DFT results

Task: estimate the HSEsol result for a (010)-oriented monoclinic ordered Li$_2$Ge$_{0.5}$Si$_{0.5}$S$_3$ surface (space group Cm, monoclinic) (film thickness 5.9 Å).
Answer: ionization energy 6.53 eV